According to LAK on r2SCAN geometries, an O atom (bonded to 2 In and 2 Ga; 2.75 Å from the defect) at interstitial H (charge -1; as H on metal; nearest metals Ga at 1.7 Å, Zn at 1.8 Å, Ga at 2.5 Å, In at 2.9 Å and In at 3.2 Å) in amorphous InGaZnO4 (cooled at 3 K/ps) (remark: such values missed their lab check; a learned potential made the glass; usually not the lowest form at this charge) has a C_Q(¹⁷O) of -0.98 MHz. At the LC-ωPBE-D3(BJ)/SMD//B3LYP-D4 with no outer waters and a literature proton hydration energy level, the aqueous equilibrium [TaO(OH)3(H2O)2] + HSO3⁻ + H⁺ ⇌ [Ta(SO3)(OH)3(H2O)] + 2 H2O (ligand, in any protonation state: sulfite) (remark: not checked against measurements, and ωB97M-V/SMD's mean absolute error on binding constants is 8.1 log units) shows a log K value for the reaction at 25 °C of 11.9. According to RPBE, O at the asymmetric 77° grain boundary (9 -5 -4 -3)/(-3 8 -5 -7) in hcp Ru (lowest arrangement found, 8.69 solute atoms per nm²) (remark: not checked against measurements; the solute changed the boundary's structure; a lower structure may exist) has an average segregation energy per solute atom (reference: most stable site in bulk Ru, negative if bound) of -2.35 eV. According to PBEsol on r2SCAN geometries, Zn interstitial in a-Al2SiO5 (charge +2, mean over cells) (remark: not checked against measurements; a learned potential made the glass) has an Em (10 Å, from lowest-energy site) of 2.12 eV. At the rev-vdW-DF2 level, CH2CHCH2 adlayer on the Ni-terminated δ-Ni2Si(100) surface (lattice parameters b < a < c) (1.05 nm² cell) shows a work function at a coverage of 1.0 per nm² of 4.55 eV, an average Bader charge per adsorbate at a coverage of 1.0 nm⁻² of -0.18 e, a work function at a coverage of 1.9 per nm² of 4.36 eV, an average Bader charge per adsorbate at a coverage of 1.9 nm⁻² of -0.22 e, a work function at a coverage of 2.9 per nm² of 4.24 eV and an average Bader charge per adsorbate at a coverage of 2.9 nm⁻² of -0.25 e. According to LDA on r2SCAN+rVV10 geometries, the 4-cation-layer rutile (P42/mnm) GeO2(110) slab in vacuum (bare) (remark: not checked against measurements) has a surface energy γ (mean of both faces) of 1.28 J m-2, a formation energy from the bulk rutile polymorph (P42/mnm) of 356.6 meV per cation and a magnitude of the vacuum-level step across the film of 0.00 eV. According to r2SCAN, Rh-site vacancy at the (110)-plane antiphase boundary of RhAl (Pm-3m) (with a shift of 1/2[1-11], after sliding sideways from the ideal structure) has a relaxation volume Ω_rel in the bulk-like region distant from the fault of -4.3 Å³. At the LAK on r2SCAN geometries level, an H atom (neighbours Zn at 1.73 Å (which has 4 O), Zn at 2.02 Å (5 O); nearest O at 2.45 and 2.50 Å) with the most spin in its sphere at interstitial H (charge 0; as H on metal; nearest metals Zn at 1.7 Å, Zn at 2.0 Å, Zn at 3.0 Å, Zn at 3.2 Å and In at 3.3 Å) in amorphous In-Ga-Zn oxide (In:Ga:Zn = 1:1:4) (remark: a learned potential made the glass; the structure isn't a minimum in HSE06; this form is never the stable one in HSE06) shows a spin-up minus spin-down s-electron count in the atomic PAW sphere of 0.218 electrons. According to r2SCAN + transition-state theory, V_O in amorphous In-Ga-O (In:Ga = 3:1 at. ratio) (180-atom sample no. 6) (remark: a learned potential made the glass; not checked against measurements; corrected for the glass's own relaxation) has an Ea(D) of the defect (q = +2, 100–400 °C) of 1.25 eV and a log10 of the Arrhenius prefactor of the diffusivity in cm²/s for charge +2 between 100 and 400 °C of -0.6. At the r2SCAN+rVV10 level, antipolar orthorhombic Pbca ZrO2 with a cerium cation fraction of 6.25% (clamped to the polar phase's (111) plane at +2% biaxial strain, in its own lowest orientation, one quasi-random Zr30Ce2O64 cell) (remark: not checked against measurements) shows a film energy relative to the polar orthorhombic phase (Pca2_1) film of -2.8 meV per formula unit. At the PBEsol (partly with r2SCAN force constants) + T-matrix and Boltzmann transport level, Ca incorporated on the In sublattice (Ca_In) in zinc-blende InP (F-43m) (charge -1, no free-carrier scattering) (remark: the same calculation in r2SCAN missed its lab check on dopants that give free carriers; the defect's scattering is probably a little low) shows a 300 K lattice thermal conductivity at a defect density of 1E17 cm-3 of 50.7 W/(m K), a κ_lat(300 K) at a defect concentration of 1×10¹⁸ cm⁻³ of 47.4 W/(m K), a lattice thermal conductivity at 300 K for a defect concentration of 1 × 10¹⁹ cm⁻³ of 34.2 W/(m K), a 300 K lattice thermal conductivity at a defect density of 1E20 cm-3 of 17.8 W/(m K) and a lattice thermal conductivity at 300 K for a defect concentration of 1 × 10²¹ cm⁻³ of 7.22 W/(m K). According to r2SCAN, monoclinic P21/c HfO2 with 6.25% cation-site Al doping and 1.56% of O sites vacant for charge compensation (clamped to the polar phase's (001) plane at +2% biaxial strain, in its own lowest orientation, one quasi-random Hf30Al2O63 cell) (remark: not checked against measurements) has a mean static dielectric constant at fixed strain of 17.4, an εzz(0) at fixed strain, z along the film normal, long and twofold axes perpendicular to z of 19.6, an ε∞ (mean) of 4.43, a lowest principal static κ at fixed strain of 14.8, an intermediate principal clamped static permittivity ε^S of 17.6 and a highest principal component of the static clamped-strain permittivity of 19.9. According to PBEsol on HSE06 geometries, a vacancy of In in bixbyite In2O3 (Ia-3) (charge +2, spin 3/2, on the In site with 6 O at a mean 2.19 Å, about C2 symmetry, nucleus: In with 6 O at 2.10 to 2.27 Å, 2.27 Å from the atom with the most spin, mean of 2 alike) (remark: a lower, rearranged state exists; the state is in doubt; the ground state is unsure; not a gapped ground state in this method) has a NQCC of ¹¹⁵In of 129 MHz and a ∫(ρ↑ − ρ↓) dV over the atom's Voronoi cell of -0.004 electrons. At the optB88-vdW//rev-vdW-DF2 level, CH3NCH adsorbed on Al-terminated RuAl(100) (remark: the same calculation in rev-vdW-DF2 missed its lab check) shows an E_form (ref. CH4(g), NH3(g), H2(g)) of 1.65 eV. According to transition-state theory on optB88-vdW//r2SCAN+rVV10, the reaction [C8H20NSi]* + Hf(NMe2)4 → NMe2* + [C8H20NSi]Hf(NMe2)3* (Hf(NMe2)4 = tetrakis(dimethylamido)hafnium) at a full inhibitor layer of butyl(dimethylamino)dimethylsilane (bound by SiMe2(nBu)(NMe2) → SiC8H20N* + ½ H2; 2.0 per nm²) on bare tungsten(110) (1.48 nm² cell, gas at 10 Pa) (remark: not checked against measurements; from a constrained structure, not a true saddle; the final products' energy is unknown; with estimated vibrations) has a log₁₀ of the net reaction rate per surface site (s⁻¹) at 150 °C, side reactions ignored of -29.6, a log₁₀ of the net reaction rate per surface site (s⁻¹) at 250 °C, side reactions ignored of -25.3 and a log₁₀ of the net reaction rate per surface site (s⁻¹) at 350 °C, side reactions ignored of -22.3. At the r2SCAN level, an In atom (bonded to 5 O; to 6 O without the defect; 2.59 Å from the defect) at an O vacancy (charge +2; the missing O was bonded to 4 In; nearest metals In at 2.4 Å, In at 2.6 Å, In at 2.6 Å, In at 2.7 Å and Ga at 3.8 Å) in amorphous 3:2:1 indium-gallium-zinc oxide (remark: such values missed their lab check, which had only other elements; a learned potential made the glass) shows a QCC C_Q for In-115 of -317 MHz and an asymmetry parameter η of the electric field gradient tensor of 0.34.